{"compound": "Ta on Mo's site in free-standing monolayer MoS2 (2H) under 2% biaxial tension", "method": "r²SCAN+rVV10", "remark": "not checked against measurements", "neutral formation energy from bcc Ta and bcc Mo [eV]": -0.68}
{"compound": "electron-induced dipolar dissociation of gaseous RuO₂Br₂ into Br⁻ and RuO₂Br⁺", "method": "r²SCAN-D4//ωB97X-D3(BJ)", "remark": "not checked against measurements; a ground state's spin is unsure", "0 K thermochemical limit for the reaction [eV]": 8.79}
{"compound": "otherwise H-covered 3C-SiC(001)-2×1", "system": "band of the bend of SiH bonded to two C and Si (the higher in wavenumber of 2 such; one mode per cell) at the reacting site before the step C2H2(g) → C2H2* (at the two atoms of one dimer (bare Si and bare Si)), supercell cross-section 1.5 nm²", "method": "GGA-PBEsol", "remark": "not checked against measurements; less sure, as it couples to atoms that were held; rough, from few k-points", "in-plane IR intensity per cell (x + y) [km/mol]": 310}
{"compound": "TaN", "space_group": "P-62m", "system": "interstitial Cl, another low site, Cl takes a site of N and pushes that atom out, Cl next to 5 Ta and 6 N, host N displaced off the lattice sites, 0.16 Å from the nearest ideal N site", "method": "r2SCAN meta-GGA", "remark": "rough, from a coarse k-mesh", "defect relaxation volume [Å³]": 16.9}